Computed values

| compound | space group | functional | atomic volume [Å³/atom] |
|---|---|---|---|
| Ti3Co2NiSi2Ge | Pm | PBE | 13.3 |